formula & space group & system & functional & remark & result & measured \\
\hline
Ne$_2$MoS$_2$ & P-3m1 & - & r²SCAN+rVV10 & - & formation energy per atom -0.61 eV atom⁻¹ & - \\
ReZnF$_6$ & P4/m & transition: Néel & LDA force theorem, mean field & - & Néel temperature in the mean-field approximation (force theorem) 585 K & - \\
AuCa$_2$Sb & Fm-3m & NSP calculation & r²SCAN+rVV10 & - & formation energy per atom -1.01 eV atom⁻¹ & - \\
MoGa$_2$PtO$_6$ & Cmmm & - & DFT-HSE06 & - & formation energy per atom -1.48 eV atom⁻¹ & - \\
alpha-zirconium & P6$_3$/mmc & - & DFT-PBE & - & density 6.48 g/cm^3; energy relative to competing phases 0 meV atom⁻¹; cohesive energy per atom 6.20 eV atom⁻¹; total DOS at the Fermi energy 0.97 per eV per atom & density = 6.49 g/cm³ (hcp, 298 K), cohesive energy = 6.14 eV per atom (heat of sublimation) \\
CuY$_3$Li$_2$Ge$_3$ & Amm2 & - & DFT-r2SCAN & - & net spin moment 0.00 μ_B/atom & - \\
InZn$_2$LiTe$_4$ & I-42m & - & DFT-r2SCAN & - & density 5.16 g/cm^3; energy relative to competing phases 9 meV atom⁻¹; cohesive energy per atom 2.67 eV atom⁻¹ & - \\
Mg$_2$Rb$_3$Cl$_2$F$_9$ & I4/mmm & - & r²SCAN+rVV10 & - & net spin moment 0.00 μ_B/atom & - \\
CsCuF3 & Cmcm & - & DFT-r2SCAN & - & formation energy per atom -2.29 eV atom⁻¹ & - \\
KBeF3 & P212121 & - & DFT-PBE & - & formation energy per atom -3.14 eV atom⁻¹ & - \\
LiLaMn2O6 & R32 & - & DFT-r2SCAN & - & net spin moment 0.00 μ_B/atom & - \\
MnMg$_2$LiO$_4$ & C2/c & - & r²SCAN+U & - & cell volume per atom 9.1 Å³/atom & - \\
YLiTeSe & C2/m & - & DFT-HSE06 & - & net spin moment 0.00 μ_B/atom & - \\
Ga$_2$IrCo$_2$ & P4/mmm & - & DFT (LDA) & the magnetic order is undecided & net spin moment 0.32 μ_B/atom & - \\
AuLi$_3$S$_2$ & P4$_2$/mcm & gap: HSE06, wavelength: 1550, thickness: 500 & r²SCAN with independent particles and HSE06's gap & - & high-frequency dielectric constant ε$_∞$ in the independent-particle approximation 5.06 & - \\
Eu$_5$Nb$_4$O$_{20}$As & C2/c & - & DFT-r2SCAN & - & cell volume per atom 12.8 Å³/atom & - \\